Calculated properties

compound & space group & system & method & remark & formation energy ΔE$_{f}$ with the Fermi level at the center of the bandgap [eV] \\
\hline
Ba$_{3}$NF$_{3}$ & P2$_{1}$/m & N-on-F antisite, Wyckoff position 2e at (0.01, 0.25, 0.11), chemical potentials fixed by the host's decomposition products & r2SCAN with HSE06 band edges & further charges may be stable & 1.36 \\